Simulation summary

KInSbH (11-20) surface (R3m, #160), 13.6 Å thick film / MS-PBEl / ionization potential 3.91 eV
RbNaTlBi, (11-20) film, about 11 Å thick (on the ordered crystal's own axes), with In for the outermost Na / TM / ionization potential 3.42 eV